| Crystal | Space group | Theory | Energy of formation [eV per atom] |
|---|---|---|---|
| CCTO (calcium copper titanium oxide) | - | r2SCAN meta-GGA | -2.58 |
| Bi2ZnO4 | C2/m | r2SCAN+rVV10 | -1.38 |
| Cu2 Se2 Sn1 Te1 | No. 44 | r2SCAN meta-GGA | -0.27 |
| Ag2 Ca3 In9 | No. 71 | r2SCAN meta-GGA | -0.39 |
| Ga2GeTe | I-42d | r2SCAN+rVV10 | -0.23 |
| Sc3RhZn2 | Cmmm | r2SCAN meta-GGA | -0.62 |
| Al1 N2 Sc3 | No. 194 | r2SCAN meta-GGA | -1.57 |
| As1 Sc1 Te1 | No. 129 | r2SCAN+rVV10 | -1.12 |